Simulation summary

compound; space group; system; theory; remark; result
unsupported (001) nanosheet comprising 6 cationic layers of orthorhombic Pca21-Hf₀.₅Zr₀.₅O₂; -; polar axis c, Hf and Zr in alternate planes, 1×2 cell, with 2 × (OH⁻ added on the positive face and H⁺ added on the negative face), doped with 1 Si for Hf per 53 Å² cell, dopants in the outermost cation layer at the polarization's positive face; LDA on r²SCAN+rVV10 geometries; "the same calculation in r2SCAN+rVV10 missed its lab check; the doped film is only metastable with the dopants in the middle"; silicon segregation energy ΔE_seg (zero at the film center, negative = more stable) -1.347 eV per Si
gas-phase reaction between MoO₂Cl₂ and N₂H₄ yielding the addition product MoO(NH₂NH)(OH)Cl₂; -; -; PBE0-D3(BJ)//ωB97X-D3(BJ); not checked against measurements; enthalpy of activation at 298 K (singlet pathway, from separated reactants) 49.1 kJ mol⁻¹
Ga vacancy near the interface of Al2O3 on GaN(0001); -; in GaN, 0.8 Å from interface 1 (GaN (0001), Ga face, against Al₂O₃), 3 N + 1 O neighbours; r2SCAN; "one site in one model; the defect moves or rebonds away from this site; includes a wider rearrangement of the stack; not converged with the cell's size; the same calculation in HSE06 missed its lab check"; "effective electron correlation energy, U_eff, of the defect in charge state +3 1.29 eV; effective electron correlation energy, U_eff, of the defect in charge state +2 0.50 eV"
AlF₃/α-AlF₃(011̄2) with one AlF₃ unit added; -; reaction AlH* + F* + H2(g) → AlH2* + HF(g) at the added Al atom (originally bonded to 5 F), cell area 1.92 nm²; HSE06-D3(BJ)//r²SCAN+rVV10; "not checked against measurements; a state may be metastable"; ΔE_uptake of the ligand 2.07 eV
amorphous form of InGaZnO₄; -; "O atom (of a hydroxyl; neighbours Ga at 1.88 Å (which has 4 O), Zn at 2.06 Å (5 O); H at 0.992 Å; 0.99 Å from the defect) at interstitial H (charge +1; as a hydroxyl; nearest metals Zn at 2.3 Å, Ga at 2.4 Å, Zn at 2.8 Å, In at 3.0 Å and Ga at 3.1 Å), spectrum broadened by 1 eV, photon energies calibrated using the experimental ZnO peak"; LAK with a full core hole on r²SCAN geometries; "not checked against measurements; a learned potential made the glass; the structure isn't a minimum in HSE06; includes a lasting rearrangement of the glass"; "O K-edge absorption cross section at the 1st of 3 peaks 0.97 Mb; X-ray absorption cross-section σ at the 2nd of 3 O K-edge peaks 1.35 Mb; photoabsorption cross-section σ at the 3rd of 3 O K-edge peaks 1.16 Mb"
second intermediate in the aqueous cleavage of the Si-N bond of Si(OH)F2-NHSiH3 (a cluster model of silicon nitride) by HF with H3O⁺; -; "3 further explicit waters, etchant at 1 mol/L, its parts already together, associative path; at this point: adduct"; B3LYP-D4/C-PCM; -; distance between the central Si and the leaving N 1.956 angstrom
the reaction Ta(NH)I* → Ta(HI)N* on N-terminated ε-TaN(10-11); -; -; optB88-vdW//rev-vdW-DF2; this method puts whole depositions too far uphill; reaction energy with each species adsorbed separately 2.09 eV
clean (010)-oriented NiSi surface (Pnma convention, b shorter than a and c); -; "surface Si atom (bonded to 4 Ni and Si, and to Sn of the adsorbate; level with the adsorbate-free surface's top heavy atom) beside intact adsorbed SnCl4, at a coverage of 0.89/nm²"; r²SCAN+rVV10; "the thin slab distorts; the surface is metastable, as it has a lower form; partly dissociated, with a bond stretched by over 18%; at best metastable, as a reacted form is lower"; "shortest Si–Ni bond length 2.24 angstrom; length of the longest silicon–nickel bond 2.38 angstrom; silicon–silicon bond length 2.45 angstrom; d(Si–Sn_ads) 2.74 angstrom"
wurtzite AlN; P63mc; averaged over directions; r²SCAN + Boltzmann transport (3- and 4-phonon and isotope scattering); only informally compared with measurements; "300 K lattice thermal conductivity with phonon MFPs boundary-limited to 20 nm 36.8 W m⁻¹ K⁻¹; 300 K lattice thermal conductivity with phonon MFPs boundary-limited to 100 nm 103 W m⁻¹ K⁻¹; 300 K lattice thermal conductivity with phonon MFPs boundary-limited to 1000 nm 227 W m⁻¹ K⁻¹"
a-InGaZnO (In:Ga:Zn = 4:1:1); -; "O atom (bonded to 1 In, 1 Ga and 2 Zn; 3.59 Å from the defect) at interstitial H (charge -1; as H on metal; nearest metals In at 1.8 Å, In at 2.5 Å, In at 2.9 Å, Zn at 3.3 Å and Zn at 3.5 Å)"; r2SCAN; "such values missed their lab check; a learned potential made the glass; usually not the lowest form at this charge; includes a lasting rearrangement of the glass"; "C_Q(¹⁷O) 2.96 MHz; electric field gradient asymmetry parameter 0.45"
4H-SiC; P63mc; O migration by the interstitial mechanism, path: the lowest for long-range travel within one plane, charge -2; HSE06; "unreliable, as a carrier is only weakly bound; not checked against measurements"; "lowest principal value of the migration dipole tensor, P_saddle − ⟨P_ground⟩ with the ground state averaged over its orientations (positive when it dilates the lattice) -5.7 eV; middle principal value of the elastic dipole difference between the transition state and the orientational average of the ground state, positive for expansion -0.4 eV; maximum eigenvalue of the elastic dipole difference P_saddle − ⟨Pgs⟩, with ⟨ ⟩ the average over orientations (positive = expansive) 14.2 eV"
amorphous Ga-Zn oxide (Ga:Zn = 5:1); -; "Ga atom (neighbours O at 1.79, 1.87, 1.87, 2.03 and 2.22 Å; nearest metal Ga at 3.11 Å), defect-free, quenched sample 1"; r²SCAN ΔSCF; "not checked against measurements; a learned potential made the glass"; Ga 2p core-level shift (CLS) from the mean Ga binding energy in the pristine film -0.41 eV
TaH3Cp2 adsorbed on Si-terminated TaSi2(10-12); -; -; rev-vdW-DF2; -; "smallest bond length between H of the adsorbate and Si of the surface 1.78 angstrom; smallest bond length between H of the adsorbate and Ta of the surface 1.99 angstrom; longest Ta–C bond in the adsorbed species 2.41 angstrom; d_max(C-C) within the adsorbate 1.43 angstrom; longest Ta–H bond in the adsorbed species 1.90 angstrom"
SiBr₃Cl adsorbate on the silicon-terminated (112) face of tetragonal-phase WSi₂; -; -; RPBE//rev-vdW-DF2; the same calculation in rev-vdW-DF2 missed its lab check; "adsorption energy (negative values indicate binding) 0.27 eV; formation energy w.r.t. HCl(g) + SiH₄(g) + HBr(g) + H₂(g) -2.38 eV"
one Rh atom on suspended single-layer 1H-WS₂ containing one W vacancy; -; -; HSE06+rVV10 on r²SCAN+rVV10 geometries; "not checked against measurements; a trap on the path costs more to leave; leaving the opening costs more; this method shows no barrier at that structure"; cross-layer diffusion barrier starting at the landing site -0.01 eV
Nd-doped wurtzite AlN with Nd on 8.33% of cation sites; -; zero stress, single Al₄₄Nd₄N₄₈ SQS, monodomain state; LDA; the same calculation in r2SCAN+rVV10 missed its lab check; "d33 7.5 pm/V; d31 -3.3 pm/V; d15 -4.4 pm/V; substrate-clamped piezoelectric response d33,f along c 5.18 pm/V"